Calculated properties

Formula; Space group; Case; Theory; Result
gallium(III) phosphide; R-3m, rhombohedral; +1.5% shear strain between [11-20] and [1-100]; PBEsol; "strain energy 0.774 meV per atom; τ 0.813 GPa"
KC2N2I; C2/m, monoclinic; +2% uniaxial strain along [010], other dimensions held; PBEsol; "strain energy 0.185 meV per atom; axial stress under uniaxial loading (tensile positive) 0.227 GPa"